Co5Cu3Ni4 (Cm) by DFT (PBEsol) -> calculated E_gap 0.00 eV
FeGeMn (Pmmn) by SevenNet-l3i5 (machine-learned potential) -> lowest zone-center optical phonon frequency (negative if imaginary) 22.69 1/cm
AsCaMgSbSr (Cmc2_1), (100) face, 9.0 Å film by r2SCAN meta-GGA -> electron affinity 2.78 eV
N5Nb3Ti2 (C2/m), (100) face, 10.2 Å film by r2SCAN meta-GGA -> DOS near E_F (about ±0.2 eV) 0.400 states/eV per atom
Mg2GeO4 (magnesium orthogermanate) (I4_1/amd), Ti at the Mg position (TiMg), 1 in 8 by HSE06 hybrid DFT (remark: doubtful: it includes the strain energy of another functional's geometry) -> ΔE_sub 1.31 eV
NScZr4 (P-1), neutral missing Zr atom (VZr) (14-fold site), 36-atom cell, from the pure elements by HSE06 hybrid DFT (remark: doubtful: it includes the strain energy of another functional's geometry) -> formation energy E_f 3.86 eV
beta-MnNi, Ge at the Mn position (GeMn), 1 in 16 by DFT (PBEsol) -> DOS near E_F (about ±0.4 eV) 0.830 states/eV per atom, spin polarization near the Fermi level -39.94 %, total magnetic moment per cell 63.9 μ_B, largest single-site spin moment (m_max) 3.441 μ_B
CaCu3O4 (Cmmm) by DFT-LDA (remark: doubtful) -> largest single-site spin moment (m_max) 0.053 μ_B
CaPt2Y (P4/mmm), neutral Ca on the Y site (CaY), 32-atom cell by r2SCAN+SOC -> DOS near E_F (about ±0.4 eV) 0.404 states/eV per atom
Au2KPSe4 (I222), Si at the P position (SiP), 1 in 4 by HSE06 hybrid DFT -> calculated largest energy gap near the Fermi level 1.229 eV, calculated E_LUMO − E_HOMO 0.000 eV
AlAs3Ga3Sb (R3m), neutral Sb on the As site (SbAs) (site 2 of 6), 48-atom cell, from the pure elements by GAM (remark: doubtful: it includes the strain energy of another functional's geometry) -> formation energy E_f 0.69 eV
AgInSn (R3m), (11-20) face, 6.7 Å film by MACE-MPA-0 (machine-learned potential) -> surface formation energy 0.33 J/m2
Pb5SnS6 (P2/m), (110) surface, 7.2 Å film by DFT-LDA -> electron affinity 4.38 eV
Ir3Pt (P4/mmm), neutral missing Pt atom (VPt), 48-atom cell, Ir-rich by DFT (PBEsol) -> formation energy E_f 1.64 eV
trirutile O6V2W, Ta at the W position (Ta_W), 1 in 4 by OFR2 -> DOS near E_F (about ±0.4 eV) 0.388 states/eV per atom, spin polarization near the Fermi level 92.88 %, total magnetic moment per cell 15 μ_B, largest single-site spin moment (m_max) 1.736 μ_B
NiPTi (Pnma), (001) face, 6.9 Å film by HSE06 hybrid DFT (remark: doubtful: it includes the strain energy of another functional's geometry) -> surface formation energy 2.26 J/m2